Formula	Symmetry	Case	Method	Remark	ω_max(Γ) [1/cm]
LuSc2N3	Immm	-	WC	without LO-TO splitting	563
TlGaS2	P-6m2	-	PBE+D3(BJ)	without LO-TO splitting	321
HfSnGe2O8	Cmm2	(001) biaxial strain, ε = +0.75%	PBEsol	without LO-TO splitting	789
ScLu2AlO6	P-6m2	-	PBE	without LO-TO splitting	785
Ge5Si	P3m1	-	Tersoff (force field)	without LO-TO splitting	425
GaAl2AsSb2	Imm2	at 3 gigapascals	r2SCAN	without LO-TO splitting	373
TaNb2C3	P-6m2	-	PET-MAD-S 1.6 (machine-learned potential)	without LO-TO splitting	693
MgHgI4	P-4m2	-0.75% biaxial strain in the (001) plane	PBE+D3(BJ)	without LO-TO splitting	304
SbAlPAs	P3m1	-	PBE	without LO-TO splitting	470
PbHg5S3Se3	Cm	-	PET-MAD-S 1.6+D3(BJ) (machine-learned potential)	without LO-TO splitting	285
SrAl4	I4/mmm	+1.6% biaxial strain in the (100) plane, other dimensions held	r2SCAN	without LO-TO splitting	346
NaInI4	P3m1	-	LDA	doubtful; without LO-TO splitting	163